gadolinium-doped Hf₀.₅Zr₀.₅O₂ in the polar Pca2_1 phase, Gd on 12.5% of cation sites with compensating V_O on 3.12% of O sites, (001) film at -2% biaxial strain, one quasi-random Hf14Zr14Gd4O62 cell, uniform polarization reversal with oxygen crossing the cation planes, through Pbcm by DFT (r2SCAN) (remark: the same calculation in r2SCAN+rVV10 missed its lab check; real films switch at far lower fields) => intrinsic E_c from the steepest slope of the path (forward) 21.1 MV/cm, ideal coercive field from the steepest point of the switching energy profile, backward 16.8 MV/cm
amorphous In-Zn oxide (In:Zn = 1:5), O atom (neighbours Zn at 1.88 Å (which has 3 O), Zn at 1.90 Å (4 O), Zn at 1.92 Å (4 O); 3.35 Å from the defect) at an O vacancy (charge 0; the missing O was bonded to 4 Zn; nearest metals Zn at 1.6 Å, Zn at 1.7 Å, Zn at 1.8 Å, Zn at 2.0 Å and Zn at 3.4 Å), 1 eV broadening, energy scale calibrated to ZnO's measured peak by r2SCAN with a full core hole (remark: such values missed their lab check; a learned potential made the glass) => O K-edge onset energy (σ = 0.25 Mb) 531.25 eV, centre of gravity of the oxygen K-edge X-ray absorption spectrum over 528–548 eV 538.65 eV, X-ray absorption peak energy E_p (O K edge, 1st of 4 peaks) 534.9 eV, energy of the 2nd of 4 peaks in the O K-edge XANES 539.1 eV, position of the 3rd of 4 oxygen K-edge X-ray absorption peaks 544.1 eV, O K-edge XANES peak energy (peak 4 of 4) 546.0 eV